{"formula": "Ca3STe2", "sg": "P-3m1", "xc": "SevenNet-0 (machine-learned potential)", "enthalpy of formation [eV per atom]": -1.79}
{"formula": "V4Te3Se5", "sg": "#6", "xc": "SevenNet-l3i5 (machine-learned potential)", "enthalpy of formation [eV per atom]": -0.48}
{"formula": "WCo3CuAl3", "sg": "P4mm", "xc": "MACE-MPA-0 (machine-learned potential)", "enthalpy of formation [eV per atom]": -0.06}
{"formula": "WSn3S5Se3", "sg": "#8", "xc": "PBEsol", "enthalpy of formation [eV per atom]": -0.37}
{"formula": "Ta3W2Mo", "sg": "#65", "xc": "PET-MAD-S 1.6 (machine-learned potential)", "enthalpy of formation [eV per atom]": -0.12}
{"formula": "InAsSSe2", "sg": "#156", "xc": "r2SCAN+rVV10", "enthalpy of formation [eV per atom]": -0.40}
{"formula": "TlRuCrO6", "sg": "#163", "xc": "PBEsol", "remark": "doubtful: the cell isn't fully relaxed", "enthalpy of formation [eV per atom]": -1.23}
{"formula": "Ta3In2S6", "sg": "#155", "xc": "PBEsol", "enthalpy of formation [eV per atom]": -1.02}
{"formula": "Zn2Hf7O16", "sg": "R-3", "xc": "PBEsol", "enthalpy of formation [eV per atom]": -3.22}
{"formula": "Y6As2SbBi3", "sg": "C2/m", "xc": "rev-vdW-DF2", "remark": "doubtful: it includes the strain energy of another functional's geometry", "enthalpy of formation [eV per atom]": -1.18}
{"formula": "YInRu2O7", "sg": "#74", "xc": "optB88-vdW", "remark": "not the ground state; doubtful: it includes the strain energy of another functional's geometry", "enthalpy of formation [eV per atom]": -1.79}
{"formula": "TaW2Co", "sg": "#225", "xc": "HSE06", "remark": "not the ground state; doubtful: it includes the strain energy of another functional's geometry", "enthalpy of formation [eV per atom]": 0.28}
{"formula": "Ca2Ir4ZnGe3", "sg": "#115", "xc": "TM", "enthalpy of formation [eV per atom]": -0.56}
{"formula": "HgSn2Se3", "sg": "I4/mmm", "xc": "HSE06", "remark": "doubtful: it includes the strain energy of another functional's geometry", "enthalpy of formation [eV per atom]": -0.29}
{"formula": "Eu3Pt4Al4", "sg": "Cmcm", "xc": "PBE+U", "enthalpy of formation [eV per atom]": -0.91}
{"formula": "Mg5Hf3", "sg": "#139", "xc": "BLYP", "remark": "doubtful: it includes the strain energy of another functional's geometry", "enthalpy of formation [eV per atom]": 0.14}
{"formula": "V3CAs", "sg": "#63", "xc": "HSE06", "enthalpy of formation [eV per atom]": -0.67}
{"formula": "TaRh", "sg": "#51", "xc": "r2SCAN+SOC", "enthalpy of formation [eV per atom]": -0.50}
{"formula": "PdAg3Au3In5", "sg": "#156", "xc": "AM05", "remark": "doubtful: it includes the strain energy of another functional's geometry", "enthalpy of formation [eV per atom]": -0.07}
{"formula": "Sc2SSe2", "sg": "Immm", "xc": "SCAN", "remark": "doubtful: it includes the strain energy of another functional's geometry", "enthalpy of formation [eV per atom]": -2.00}
{"formula": "Li3MgRh4Zn4", "sg": "#8", "xc": "vdW-DF3-opt1", "enthalpy of formation [eV per atom]": -0.30}
{"formula": "cubic perovskite rubidium lead trichloride", "sg": "#221", "xc": "SG4", "enthalpy of formation [eV per atom]": -1.40}
{"formula": "Ag7Sn", "sg": "#69", "xc": "PET-OMAD-S (machine-learned potential)", "enthalpy of formation [eV per atom]": -0.01}
{"formula": "Hf2LiNi3Al2", "sg": "#156", "xc": "r²SCAN", "enthalpy of formation [eV per atom]": -0.47}
{"formula": "Sr2CaI6", "sg": "C2/m", "xc": "PET-OMat-S+D3(BJ) (machine-learned potential)", "enthalpy of formation [eV per atom]": -1.99}
{"formula": "sodium tetrahydridoborate (NaBH4)", "sg": "#63", "expt.": "NaBH4 (Fm-3m): formation enthalpy -191 kJ/mol, or -0.33 eV/atom", "xc": "r²SCAN", "enthalpy of formation [eV per atom]": -0.37}
{"formula": "SnSi6C2Ge5", "sg": "#160", "xc": "r²SCAN", "enthalpy of formation [eV per atom]": 0.26}
{"formula": "La2Fe2SiGe3", "sg": "P-1", "xc": "HSE06", "remark": "doubtful: it includes the strain energy of another functional's geometry", "enthalpy of formation [eV per atom]": -0.24}
{"formula": "TiNi2Pd", "sg": "#123", "xc": "PBEsol", "enthalpy of formation [eV per atom]": -0.53}
{"formula": "CaTiH6", "sg": "#166", "xc": "HSE06", "enthalpy of formation [eV per atom]": -0.09}
{"formula": "Co4IrNiAl2", "sg": "#65", "xc": "MACE-MPA-0 (machine-learned potential)", "enthalpy of formation [eV per atom]": -0.26}
{"formula": "TaVSSe3", "sg": "#156", "xc": "r2SCAN+rVV10", "remark": "doubtful", "enthalpy of formation [eV per atom]": -0.96}